crystal & symmetry & system & theory & remark & formation energy [eV per atom] \\
\hline
Ca$_2$SO & Pmma, No. 51 & - & WC & - & -2.49 \\
TlSnBi & I4mm, No. 107 & - & MACE-MPA-0 (machine-learned potential) & - & 0.01 \\
HfPdFeGa & I$\bar{4}$m2, No. 119 & - & PET-OMat-S (machine-learned potential) & - & -0.44 \\
HfTa$_2$SiC$_4$ & R3m, No. 160 & - & r²SCAN-L & doubtful: it includes the strain energy of another functional's geometry & -0.38 \\
Ni$_2$Pd$_4$Co$_3$In$_3$ & P3m1, No. 156 & - & DFT (r2SCAN) & - & -0.13 \\
Y$_4$AsSb$_2$Se & P2/m, No. 10 & - & hybrid DFT (HSE06) & - & -1.67 \\
RbHg$_2$InTe$_4$ & I222, No. 23 & - & DFT (r2SCAN) & - & -0.54 \\
CuGa$_2$Te$_4$ & P$\bar{4}$2m, No. 111 & - & DFT (r2SCAN) & - & -0.30 \\
ZnAl$_5$ & Cmmm, No. 65 & - & SevenNet-0 (machine-learned potential) & - & 0.01 \\
CuLi$_2$IrH$_6$ & P$\bar{3}$m1, No. 164 & - & SG4 & - & -0.25 \\
PuOs$_2$Sn$_2$ & I4/mmm, No. 139 & - & PET-OMat-S (machine-learned potential) & - & 0.25 \\
NbMnIn & P6$_3$/mmc, No. 194 & - & DFT (LDA) & - & 0.13 \\
TiCoCuZn & F$\bar{4}$3m, No. 216 & - & hybrid DFT (HSE06) & - & -0.26 \\
C$_{12}$H$_{24}$As$_2$Te$_2$ & P$\bar{1}$, No. 2 & - & r²SCAN+D3(BJ) & - & -0.04 \\
FePdNi & P$\bar{6}$m2, No. 187 & - & DFT (r2SCAN) & - & -0.02 \\
AuSnBi & F$\bar{4}$3m, No. 216 & - & r²SCAN+rVV10 & - & 0.02 \\
MoPd$_5$Si$_4$ & P4/mmm, No. 123 & - & MACE-MPA-0 (machine-learned potential) & - & -0.23 \\
Ni$_3$Cu$_3$Ga$_2$ & Pmmm, No. 47 & - & DFT (r2SCAN) & - & -0.22 \\
NbPt & Pmma & - & hybrid DFT (HSE06) & doubtful: it includes the strain energy of another functional's geometry & -0.76 \\
PbSnMgTe3 & Imm2 & - & DFT (r2SCAN) & - & -0.56 \\
Ti$_3$V$_3$Ir$_2$ & R32, No. 155 & - & MACE-MPA-0 (machine-learned potential) & - & -0.52 \\
RbCsAg2Te2 & P-3m1 & - & DFT (r2SCAN) & - & -0.78 \\
YbFe2Ge2 & I4/mmm & spins ferromagnetic & DFT (r2SCAN) & - & -0.38 \\
Mg$_4$Rh$_2$CoAu & R$\bar{3}$m, No. 166 & - & DFT (LDA) & doubtful: it includes the strain energy of another functional's geometry & -0.33 \\